Computed values

DFT-HSE06 run on NbZrHf2N4 (P4mm) finished: ΔHf = -1.61 eV per atom